First-principles data

Within HSE06, an O vacancy holding one H (charge 0; as H on metal; the missing O was bonded to 1 In, 1 Ga and 1 Zn; nearest metals Ga at 1.6 Å, In at 1.8 Å, Ga at 2.6 Å, Ga at 3.5 Å and Ga at 3.6 Å) in amorphous InGaZnO4 (remark: not checked against measurements; a learned potential made the glass; the structure isn't a minimum in HSE06) is found to have an energy of charge state q minus the mean energy of states q−1 and q+1 (q is never stable when positive) of 1.54 eV.